thermal ALD of rhodium on Rh(100) with RhCp(C2H4)2 as the precursor, O3 as the first co-reactant and H2 as the second, doses: 10 Pa for 2 s then 100 Pa for 10 s then 100 Pa for 10 s, with 5 s purges
functional: a mean-field microkinetic model on r2SCAN+rVV10//rev-vdW-DF2 (worse than guessing on published processes)
remark: this model missed its lab check; the precursor already loosens a ligand as it lands; the model has no sink for the precursor's carbon, so any that stays limits growth; saturation is unsure, as dense layers rebuild the surface; self-limited growth; not yet steady
net GPC (Rh, 100 °C): 0.67 atoms/nm²